Task: estimate the hybrid DFT (HSE06) result for Cl_O in amorphous In-Ga-Zn-O (In:Ga:Zn = 4:2:3) (at an O site with original Ga–O bonds of 1.89 and 1.92 Å and In–O bonds of 2.29 and 2.30 Å) (remark: a learned potential made the glass; not checked against measurements; one site in one model).
Answer: reaction energy of filling the O vacancy (negative if favourable) (from ½Cl2, charge 0 when empty and +1 when filled, Fermi level at the conduction band minimum) -1.64 eV and reaction energy of filling the O vacancy (negative if favourable) (from ½Cl2, charge +2 when empty and +1 when filled, Fermi level at the conduction band minimum) -0.72 eV

Q: What does DD-RSH-CAM give for the point defect Sb_As in CuAu-ordered Ga0.5Al0.5As (atomically ordered alloy)?
A: The only stable charge is 0.00 e.

Task: estimate the LAK on r²SCAN geometries result for an In atom (bonded to 5 O at 2.09 to 2.15 Å) in amorphous In-Ga-Zn oxide (In:Ga:Zn = 2:1:2) (defect-free, quenched sample 4) (remark: such values missed their lab check, which had only other elements; a learned potential made the glass).
Answer: quadrupole coupling C_Q of ¹¹⁵In 193 MHz

Task: estimate the HSE06 on r²SCAN geometries result for an O atom (neighbours Zn at 1.95 Å (which has 4 O), In at 2.10 Å (5 O), In at 2.20 Å (6 O); H at 2.30 Å; 2.3 Å from the defect) at interstitial H (charge 0; as H on metal; nearest metals Zn at 1.8 Å, Zn at 2.0 Å, In at 2.3 Å, Ga at 2.7 Å and Ga at 3.1 Å) in melt-quenched amorphous InGaZnO4 (quench rate 270 K/ps) (remark: a learned potential made the glass; this form is never the stable one in HSE06).
Answer: net s spin on the atom (in its PAW sphere) 0.006 electrons and net p spin on the atom (in its PAW sphere) 0.199 electrons

Task: estimate the DFT (r2SCAN) result for C_i–C_i in elemental silicon-I (C2h, q = -1).
Answer: mean distance from C to 3 Si neighbours (for the defect's C with the shorter distance to its nearest Si, 64-site cell, one k-point) 1.795 Å, mean distance from C to 3 Si neighbours (for the defect's C with the longer distance to its nearest Si, 64-site cell, one k-point) 1.796 Å and net spin moment 1 μB

Task: estimate the r²SCAN+rVV10//rev-vdW-DF2 result for the elementary step *Al(N(CH3)2)Cl2 → *Al(N(CH3)2)Cl + *Cl on CoAl(110) (Al/Co-terminated) (remark: this method puts whole depositions too far uphill; the slab's lower magnetic state isn't used).
Answer: reaction energy (each species adsorbed separately) -0.28 eV

Task: estimate the DD-PBE0 on HSE06 geometries result for N_O–Cu_Zn in wurtzite zinc monoxide (charge 0, spin 1, about C1 symmetry, nucleus: Cu with 1 N at 1.82 Å and 3 O at 1.98 to 2.02 Å, part of the defect and with the most spin) (remark: transition-metal guests' couplings missed their lab check; much of the isotropic part may be the PAW potential's error; the orbital term is left out, and may be large).
Answer: isotropic ⁶³Cu hyperfine coupling a -93.6 MHz

Q: What does ωB97M-V//ωB97X-D3(BJ) give for gaseous MoCp2F2 (name: bis(cyclopentadienyl)difluoromolybdenum)?
A: The Mo 4d share of the extra electron's orbital in the rearranged anion is 63 %, the C 2p share of the extra electron's orbital in the rearranged anion is 22 %, the F 2p share of the extra electron's orbital in the rearranged anion is 12 % and the root-mean-square radius of the extra electron's orbital in the rearranged anion is 1.8 Å.

Q: What does harmonic transition-state theory on RPBE//rev-vdW-DF2 give for the reaction CHNH* → HCN* + H* on W(110)?
A: The log10 of the forward rate constant in s⁻¹ (200 °C) is 4.0, the log10 of the forward rate constant in s⁻¹ (300 °C) is 5.6, the log10 of the forward rate constant in s⁻¹ (400 °C) is 6.7 and the log10 of the backward rate constant in s⁻¹ (300 °C, per site at unit coverages) is -2.2.

Q: What does transition-state theory on rev-vdW-DF2//r²SCAN+rVV10 give for the reaction Hf(NMe2)4 → C8H23HfN4* + H* (by C-H scission; Hf(NMe2)4 = tetrakis(dimethylamido)hafnium) at a full inhibitor layer of pivalic acid (bound by tBuCOOH → C5H9O2* + ½ H2; 3.8 per nm²), less one molecule per cell, on Ru (0001), bare (lateral cell area 1.57 nm², under 10 Pa of gas) (remark: not checked against measurements; the inhibitors move aside, over an unknown barrier; with estimated vibrations)?
A: The Arrhenius activation energy of the reaction from the adsorbed state (250 °C) is 0.61 eV, the log10 of the rate constant of the reaction from the adsorbed state in s⁻¹ (250 °C) is 2.7, the log10 of the reverse rate constant in s⁻¹ (250 °C) is 10.1 and the log10 of the reaction probability per collision (250 °C) is -9.4.

Q: What does HSE06 on r²SCAN+rVV10 geometries give for layered hexagonal (held flat) GaN with Nd on 8.33% of the cation sites (stress-free, one quasi-random Ga44Nd4N48 cell) (remark: this method missed its lab check; 4f levels left out)?
A: The calculated band gap (counting any defect levels) is 2.46 eV.

Q: What does PBEsol ΔSCF on r²SCAN+rVV10 geometries give for an F atom (in F5Mo; bonded to Mo; one of 2 alike) of reacted MoF6 (split into F4Mo (on Ni and Si) and 2 × F (on Si)) on clean NiSi(010) slab (Miller indices referred to the Pnma cell with b shortest) (0.89 nm⁻² coverage) (remark: its lab check passed, but had no case like this; the thin slab distorts; the surface is metastable, as it has a lower form; other products may be lower)?
A: The core-level F 1s binding energy (from the Fermi level, calibrated to one measured line) is 683.70 eV.

Q: What does DFT (r2SCAN) give for cleavage fracture on (11-20) planes in hexagonal beryllium (space group P6_3/mmc) (cleaved between atomic layers spaced 1.13 Å apart)?
A: The traction (at a rigid opening of 1.05 Å) is 24.5 GPa, the traction (at a rigid opening of 1.4 Å) is 14.5 GPa, the traction (at a rigid opening of 1.9 Å) is 6.05 GPa, the traction (at a rigid opening of 2.6 Å) is 2.07 GPa and the traction (at a rigid opening of 3.6 Å) is 0.70 GPa.

Task: estimate the HSE06 ΔSCF on r²SCAN+rVV10 geometries result for a C atom (bonded to O and 2 C; one of 2 alike) of intact adsorbed acetylacetone (enol) on fluorinated (-111) surface of monoclinic HfO2 with 18.3 F atoms per nm² (0.76 nm⁻² coverage) (remark: its lab check passed, but had no case like this; the surface is metastable, as it has a lower form; a bond of the surface opens).
Answer: core-level C 1s binding energy (from the vacuum level of the adsorbate-free surface, calibrated to one measured line) 295.10 eV

Task: estimate the DFT (LDA) result for rutile TiO2 with 2 Ga for Ti and 1 O vacancy in 8 formula units (lowest arrangement found, (101) film clamped to the lattice of RuO2, space group P1, the ideal rutile cell's axes, single domain at 0 K and fixed strain) (remark: the same calculation in r2SCAN+rVV10 missed its lab check; for one orientation of the dopants; undoped rutile TiO2 comes out much too soft).
Answer: mean static permittivity 77.1, static permittivity normal to the film 75.4, static permittivity along a 101, static permittivity along b 79.7 and static permittivity along c 51.2

Q: What does ωB97M-V//r²SCAN+rVV10 with a CCSD(T) cluster correction give for the reaction SiHCl(g) + H* → SiH2Cl* (insertion in a surface bond) at a surface Si atom on H-covered 4H-SiC(0001) (0.98 nm² cell) (remark: not checked against measurements)?
A: The activation barrier (from the adsorbed state) is 0.24 eV, the transition-state energy (relative to the separated reactants) is -0.08 eV and the reverse barrier is 1.83 eV.

Task: estimate the ωB97M-V//ωB97X-D3(BJ) result for the gas-phase abstraction WCl6 + SiH3 → WCl5 + SiH3Cl (remark: this method missed its lab check on transition metals' reaction enthalpies; strong spin-orbit coupling is left out).
Answer: reaction enthalpy at 298 K -270.7 kJ/mol, Gibbs energy of reaction at 100 °C and 1 bar -279.9 kJ/mol, Gibbs energy of reaction at 200 °C and 1 bar -282.1 kJ/mol, Gibbs energy of reaction at 300 °C and 1 bar -284.2 kJ/mol and Gibbs energy of reaction at 400 °C and 1 bar -286.2 kJ/mol

Q: What does CCSD(T)//ωB97X-D3(BJ) give for the gas-phase dissociative electron attachment e⁻ + Ge(O)Me2 → GeMe2 + O⁻ (remark: not checked against measurements; a structure keeps a stray imaginary mode)?
A: The thermochemical threshold energy at 0 K is 3.47 eV.

Task: estimate the r²SCAN with HSE06 band edges result for the point defect In_Ga in α-gallium sesquioxide (space group R-3c) (best-case growth conditions for incorporation, μ_In = -3.04 eV and μ_Ga = -3.53 eV with the elemental standard states as zero) (remark: not checked against measurements).
Answer: formation energy with Fermi level at valence band top (charge 0) 0.65 eV and formation energy with Fermi level in mid gap 0.65 eV

Q: What does DFT (r2SCAN) give for interstitial Pd in C (space group Fd-3m)?
A: The Bader charge of the Pd atom (defect charge 0) is 0.59 e and the Bader charge of the Pd atom (defect charge -1) is 0.57 e.

Q: What does r²SCAN+rVV10 give for an adsorbed Ru monomer on compressively strained Cu(111) (3%, biaxial) (remark: not checked against measurements)?
A: The hopping diffusion barrier in the easiest direction is 0.013 eV.

Task: estimate the ωB97M-V//r²SCAN+rVV10 result for the reaction O-HfBr3* + NH3 → O-HfBr2(NH2)* + HBr (co-reactant's ligand exchange; following O-H* + HfBr4 → O-HfBr3* + HBr; the grafted Hf is bonded to one O and one OH of the surface) on hydroxylated α-cristobalite SiO2(101) with 4.9 single silanols per nm² (A = 1.63 nm² per surface cell) (remark: not checked against measurements).
Answer: adsorption energy before reaction (negative if bound) -1.24 eV, reaction energy (from the separated reactants to the separated products) 0.92 eV, reaction energy (from the separated reactants to the separated products, at the best site found) 0.80 eV, reaction energy (from the separated reactants to the adsorbed products, before desorption) 0.50 eV and desorption energy of the gaseous product 0.43 eV

Task: estimate the CCSD(T)//ωB97X-D3(BJ) result for the gas-phase ion-pair formation e⁻ + SbHMe → SbH⁻ + CH3⁺ + e⁻ (remark: not checked against measurements).
Answer: thermochemical threshold energy at 0 K 10.72 eV

Task: estimate the scalar-relativistic Hartree-Fock result for an isolated neutral I–Ir atom pair (energy: CM frame, scattering: classical, potential: repulsive part, state: lowest found) (remark: not checked against measurements).
Answer: momentum-transfer cross section (at 100 eV) 5.84 Å², momentum-transfer cross section (at 300 eV) 3.86 Å², momentum-transfer cross section (at 1000 eV) 2.22 Å² and momentum-transfer cross section (at 3000 eV) 1.25 Å²